crystal & symmetry & case & theory & remark & result \\
\hline
Ti5Rh3 & P63/mcm & Zr substituting for Ti (8-fold site), 1 in 20 & HSE06 & doubtful: the cell isn't fully relaxed & substitution energy 0.44 eV \\
IrF4 & Fdd2 & - & HISS & doubtful & theoretical band gap 2.82 eV \\